DFT results

With DFT (LDA), we obtain for the (110) face of Ag$_{2}$Cu$_{7}$ (I4/mmm, tetragonal) (7.7 Å film) a work function of 4.92 eV.
With MVS, we obtain for the (110) surface of Zr4CN3 (P4/mmm) (9.2 Å film) a theoretical band gap of 0.00 eV.